DFT results

With r2SCAN meta-GGA, we obtain for V_O–F complex near the a-HfO$_2$/a-InGa$_3$Zn$_2$O$_8$ interface (0.7 Å into the a-InGa$_3$Zn$_2$O$_8$ from interface 2) (remark: one site in one model; a lower structure may be missing; not checked against measurements) a binding energy versus interstitial F 5.4 Å into amorphous InGa$_3$Zn$_2$O$_8$, positive if bound, p-type limit with E$_F$ at the a-InGa$_3$Zn$_2$O$_8$ VBM of 0.34 eV, an energy to release F to an interstitial site 5.4 Å into amorphous InGa$_3$Zn$_2$O$_8$, Fermi level at mid-gap of amorphous InGa$_3$Zn$_2$O$_8$ of 1.78 eV and a binding energy (positive if bound) relative to interstitial F 5.4 Å into the amorphous InGa$_3$Zn$_2$O$_8$, Fermi level at the CBM of amorphous InGa$_3$Zn$_2$O$_8$ of 1.78 eV.